Computed values

formula & symmetry & functional & optical absorption edge at 1 μm⁻¹ (direct transitions only) [eV] & calculated absorption onset relative to the band gap [eV] & optical absorption edge at 10 μm⁻¹ (direct transitions only) [eV] & direct-transition absorption coefficient α(589 nm) [per μm] & ideal solar conversion efficiency of a 0.5 micron thick PV cell without phonon-assisted absorption [%] \\
\hline
C2 Cs1 Na1 & #57 & r²SCAN shifted to the HSE06 gap & 5.07 & 0.52 & 5.35 & 0.00 & 0.0 \\